DFT results

Formula; Symmetry; Theory; Largest atomic moment [μB]; Magnetisation [T]; Size of the spin polarisation at Fermi level [%]; Lead of parallel spins over the best other order [meV per magnetic atom]
Ba2Ir3Ag; R-3m; DFT-r2SCAN; 0.49; 0.00; 0.0; -2